Calculated properties

We ran HISS on a Si dangling bond (backed by three Si, a centre of the Pb family) near the interface of SiO2/Si0.75Ge0.25(110) strained to Si (0.7 Å into the Si0.75Ge0.25 from interface 2, total charge +1, reaction: Si-H → bare Si + H in a nearby bond) (remark: one path at one site in one model; may include a change elsewhere in the stack; the same calculation in HSE06 missed its lab check) and found that its energy of the transition state relative to the neutral passivated site alone and a hole at the valence edge of Si0.75Ge0.25 is 2.63 eV and its energy of the final state relative to the neutral passivated site alone and a hole at the valence edge of Si0.75Ge0.25 is 1.79 eV.